Computed values

t-phase ZrO<sub>2</sub> (P42/nmc) with 12.5% Gd (cation-site basis) and 3.12% compensating O vacancies (O-site basis), in-plane cell vectors of the polar phase's (001) plane scaled by 0% biaxial strain, own orientation of lowest energy, one special quasi-random Zr<sub>28</sub>Gd<sub>4</sub>O<sub>62</sub> cell | GGA-PBEsol (remark: not checked against measurements; the tetragonal cell is distorted, and is tetragonal only on average) | average high-frequency dielectric constant ε<sub>∞</sub> 5.35
Ru(0001) surface with a 1/4 ML p(2×2) oxygen adlayer in hcp hollow sites, surface O atom (bonded to 3 Ru, and to Mo of the adsorbate; 0.1 Å above the adsorbate-free surface's top heavy atom) beside intact adsorbed Mo(NMe2)4, coverage 0.99 × 10¹⁴ cm⁻² | r2SCAN on r2SCAN+rVV10 geometries (remark: partly dissociated, with a bond stretched by over 18%) | Q<sub>Bader</sub> of O (ground state) -0.99 e | final-state partial charge on O from Bader analysis, including the charge of the core hole -0.71 e
monoclinic (P21/c) ZrO2 with Y on 6.25% of the cation sites, compensating vacancies on 1.56% of the O sites and uncompensated vacancies on 3.12% of the O sites, stress-free, one quasi-random Zr30Y2O61 cell | HSE06 on r2SCAN+rVV10 geometries (remark: not checked against measurements) | highest occupied electronic level measured from that of the polar Pca2_1 structure, with energies lined up at the anions -0.47 eV | conduction band minimum relative to that of the polar Pca21 phase (aligned at the anions) -0.21 eV
dried amorphous SiO2, with strained, exposed Si and 1.4 free OH per nm², surface Si atom (bonded to 3 O, and to O of the adsorbate; 1.5 Å below the adsorbate-free surface's top heavy atom) beside reacted HCOOH (split into CHO2 (on Si) and H (on O)), coverage 0.69 per nm² | r2SCAN ΔSCF on r2SCAN+rVV10 geometries (remark: its lab check passed, but had no case like this; one small patch, and a learned potential made the glass; the surface is metastable, as it has a lower form; other products may be lower) | Si 2p3/2 XPS binding energy referred to the vacuum level of the surface before adsorption and calibrated to a single measured peak 109.34 eV | Si 2p3/2 binding energy shift relative to the substrate peak 0.53 eV | Si 2p3/2 XPS shift due to initial-state effects, measured from the substrate's own peak 0.45 eV | final-state term of ΔE<sub>B</sub>(Si 2p3/2) relative to the substrate peak 0.08 eV
4H-SiC(0001) with bilayer-height steps and H termination away from the reaction site, reaction AlCl3(g) → AlCl2* + Cl* (dissociative adsorption; AlCl2 goes to the C atom and Cl to the Si atom) at an atom of a step's edge and the lower terrace's nearest (bare C and bare Si), in-plane supercell area 2.62 nm² | RPBE//r2SCAN+rVV10 (remark: not checked against measurements) | binding energy before reaction (negative if bound) -2.30 eV
Al<sub>3</sub>Ni [Pnma], Al excess of 0.2 at.% | PBEsol + transition-state theory with r2SCAN vibrations (remark: the same calculation in r2SCAN missed its lab check on diffusion in compounds; leaves out a mechanism that could be faster; a lower path may exist) | E<sub>a</sub> of the net-transport (non-tracer) diffusivity of Al along b at 300 °C 2.15 eV | log10 of the mass-transport (non-tracer) diffusion coefficient of Al along the b axis in cm²/s at 100 °C -30.7 | log10 of the mass-transport (non-tracer) diffusion coefficient of Al along the b axis in cm²/s at 300 °C -20.6 | log10 of the mass-transport (non-tracer) diffusion coefficient of Al along the b axis in cm²/s at 400 °C -17.8
gaseous SiCl2⁻, doublet, anion of: silicon dichloride | ωB97X-D3(BJ) | harmonic frequency ω_1 (of 3 modes, lowest first) 162 cm-1 | harmonic frequency ω_2 (of 3 modes, lowest first) 378 cm-1 | harmonic frequency ω_3 (of 3 modes, lowest first) 415 cm-1
amorphous In-Ga-Zn oxide (In:Ga:Zn = 2:1:1), In atom (bonded to 5 O; 3.72 Å from the defect) at an O vacancy holding one H (charge -1; as H on metal; the missing O was bonded to 2 Ga and 1 Zn; nearest metals Ga at 1.7 Å, Ga at 1.9 Å, Zn at 2.4 Å, Ga at 2.6 Å and Ga at 3.7 Å) | r²SCAN (remark: such values missed their lab check, which had only other elements; a learned potential made the glass; the structure isn't a minimum in HSE06; metals trap two of the electrons, and in HSE06 such forms are almost never as stable as charge +1; the sign means little, as η is near 1) | quadrupole coupling constant C_Q of ¹¹⁵In 187 MHz | asymmetry parameter η of the electric field gradient tensor 0.90
β-Ga2O3 [C2/m], interstitial Mo, in the growth that favours it most, with chemical potentials relative to the elements of -0.08 eV for Mo | r2SCAN with HSE06 band edges (remark: a lower state may be missing; an unsure finite-size correction; not checked against measurements) | formation energy E<sub>f</sub> of the defect with charge +6 for a Fermi level at the top of the valence band -9.41 eV | formation energy E<sub>f</sub> of the defect with charge +5 for a Fermi level at the top of the valence band -8.42 eV | formation energy E<sub>f</sub> of the defect with charge +4 for a Fermi level at the top of the valence band -6.99 eV | formation energy E<sub>f</sub> of the defect with charge +3 for a Fermi level at the top of the valence band -4.15 eV | defect formation enthalpy with the Fermi energy at midgap 1.40 eV
single Cl-for-O substitution in a low-density model of amorphous InGaZnO<sub>4</sub> at 4.75 g/cm³, original site bonds O–Ga 1.83 Å, O–Zn 2.00 Å, O–In 2.06 Å, E<sub>F</sub> = E<sub>CBM</sub>, chemical potentials from ½Cl<sub>2</sub> and ½O<sub>2</sub> | HSE (remark: a learned potential made the glass; not checked against measurements; one site in one model; the ion has left its site, so it's more like an interstitial near a neutral vacancy) | energy of formation for charge state -1 2.24 eV
bare Cu(111) versus amorphous HfO2 with 6.7 OH per nm², initial uptake of HfCl4 after the inhibitor butylphosphonic acid (100 Pa; a full layer wherever it stays), precursor at 10 Pa | transition-state theory on r2SCAN+rVV10 (no better than guessing on published processes) (remark: this method missed its lab check on sticking probabilities; first steps on ideal surfaces, not a film's selectivity; one patch of a glass that a learned potential made; the limits are for a further step that takes 1 s or no time; this approach missed its lab check on selectivity; uptake on Cu(111) is rough; uptake on HfO2 may be too high) | lower bound on log10(r<sub>uptake</sub> on Cu(111) / r<sub>uptake</sub> on HfO<sub>2</sub>) at 150 °C -15.8 | lower bound on log10(r<sub>uptake</sub> on Cu(111) / r<sub>uptake</sub> on HfO<sub>2</sub>) at 250 °C -16.0 | lower bound on log10(r<sub>uptake</sub> on Cu(111) / r<sub>uptake</sub> on HfO<sub>2</sub>) at 350 °C -16.1 | maximum log10 ratio of uptake rates, Cu(111) over HfO<sub>2</sub>, at 150 °C (upper bound) -8.9 | maximum log10 ratio of uptake rates, Cu(111) over HfO<sub>2</sub>, at 250 °C (upper bound) -7.9 | maximum log10 ratio of uptake rates, Cu(111) over HfO<sub>2</sub>, at 350 °C (upper bound) -7.2
bare amorphous HfO2, surface O atom (bonded to 4 Hf; 2.2 Å below the surface's top heavy atom) | r2SCAN+rVV10 (remark: one small patch, and a learned potential made the glass) | O-Hf bond length (min) 2.16 Å | O-Hf bond length (max) 2.32 Å
bond scission in SiI<sub>3</sub>CH<sub>3</sub>* giving CH<sub>3</sub>* and SiI<sub>3</sub>* on C49-TiSi<sub>2</sub>(021) terminated by Si atoms (lattice constants a < c < b) | harmonic transition-state theory on r2SCAN+rVV10//rev-vdW-DF2 (remark: the same calculation in rev-vdW-DF2 missed its lab check on barriers; the surface itself rearranges; an adsorbate has partly split; a lower path, on which other bonds change too, may exist; only an estimate, as no saddle converged) | log10 of the reverse rate coefficient in s⁻¹ per surface site at 300 °C, for unit coverages of the reacting species -1.9
a-Al<sub>2</sub>O<sub>3</sub> with a surface OH coverage of 7.2 per nm², pentakis(dimethylamido)tantalum adsorbed, in-plane cell area 1.11 nm² | HSE06-D3(BJ)//r2SCAN+rVV10 (remark: not checked against measurements; crowded by its periodic images; includes a rearrangement of the surface; one patch of a glass that a learned potential made; the slab has a lower form) | energy change on adsorption of the intact molecule (negative if bound) -1.68 eV
In<sub>2</sub>O<sub>3</sub> in the amorphous phase, In atom (with a share of the trapped electrons; neighbours O at 2.12, 2.17, 2.20 and 2.26 Å; nearest metal In at 3.04 Å; 4.05 Å from the defect) at interstitial H (charge -1; as a hydroxyl; nearest metals In at 2.6 Å, In at 2.7 Å, In at 2.8 Å, In at 2.9 Å and In at 2.9 Å) | r2SCAN ΔSCF (remark: not checked against measurements; a learned potential made the glass; it may ionize in a larger cell; metals trap two of the electrons, and in HSE06 such forms are almost never as stable as charge +1; includes a lasting rearrangement of the glass; without the cell's charged background, about 0.2 eV higher per unit of positive charge) | E<sub>B</sub>(In 3d) − ⟨E<sub>B</sub>(In 3d, defect-free film)⟩ -0.50 eV
O/Al(110) with 4.4 O atoms nm⁻² adsorbed on the originally clean surface, removal of one surface atom as Al(g), 0.90 nm² slab cell | rev-vdW-DF2//r2SCAN+rVV10 (remark: not checked against measurements; a rebuilt layer, which a real surface needn't reach; an upper bound) | energy cost of removal at the easiest site found, with any ligands abstracted from the surface 3.66 eV
OH-terminated anatase TiO<sub>2</sub>(001) with 4.7 terminal OH groups per nm², reaction O-H* + (O)2TiCl2* → (O)3TiCl* + HCl (later ligand exchange; following O-H* + TiCl4 → O-TiCl3* + HCl and then O-H* + O-TiCl3* → (O)2TiCl2* + HCl; the grafted Ti is bonded to two O of the surface), in-plane supercell area 1.28 nm² | transition-state theory on r2SCAN+rVV10 (remark: this method missed its lab check on barriers; may be largely strain) | log10 of the rate constant in s⁻¹ at 100 °C -2.5 | log10 of the rate constant in s⁻¹ at 200 °C 0.4 | log10 of the rate constant in s⁻¹ at 300 °C 2.4 | log10 of the rate constant in s⁻¹ at 400 °C 3.7
amorphous In-Ga-Zn-O (In:Ga:Zn = 2:1:3), In atom (bonded to 5 O at 2.03 to 2.36 Å), pristine structure from quench run 2 | r2SCAN with semicore states (remark: such values missed their lab check, which had only other elements; a learned potential made the glass) | quadrupole coupling constant C_Q of ¹¹⁵In -206 MHz
niobium (Nb) [Im-3m], sheared along [11-1] on (123), cell otherwise free to relax | r²SCAN (remark: this method missed its lab check; the structure may change to another form before the highest stress) | ideal shear strength τ<sub>max</sub> (first peak of true stress vs. strain) 9.01 GPa | ratio of ideal shear strength to shear modulus 0.373
C<sub>5</sub>H<sub>9</sub>NO<sub>4</sub>(aq) ⇌ H⁺(aq) + C<sub>5</sub>H<sub>8</sub>NO<sub>4</sub>⁻(aq), ligand, in any protonation state: L-glutamate | ωB97M-V/C-PCM//B3LYP-D4 with no outer waters and a literature proton hydration energy (remark: the same calculation in ωB97M-V/SMD missed its lab check) | dissociation constant (pKa, 25 °C) 5.0
CHCO* dissociation into CH* and CO* on Mo(110) | rev-vdW-DF2 | carbon–carbon distance in the transition structure (bond being broken) 1.89 Å | absolute value of the transition-state imaginary frequency, frozen slab 401 cm-1 | total net Bader charge of the adsorbed species in the TS geometry -1.55 e | ZPE difference between transition state and initial state -0.07 eV
gas-phase reaction Lu(NEtMe)3 → Lu(NEtMe)2 + NEtMe | a collision-limit estimate on CCSD(T)//PBE0-D3(BJ) (remark: not checked against measurements) | log10 k<sub>∞</sub> (s⁻¹), upper bound, 200 °C -18.0 | log10 k<sub>∞</sub> (s⁻¹), upper bound, 300 °C -11.2 | log10 k<sub>∞</sub> (s⁻¹), upper bound, 400 °C -6.4
Ni<sub>5</sub>Al<sub>3</sub> [Cmmm] | optB88-vdW//rev-vdW-DF2 | E<sub>f</sub> -0.57 eV per atom
ZrF<sub>3</sub>Cl → ZrF<sub>3</sub> + Cl (gas phase) | r2SCAN-D4//ωB97X-D3(BJ) (remark: not checked against measurements) | bond dissociation energy (BDE) at 0 K 5.12 eV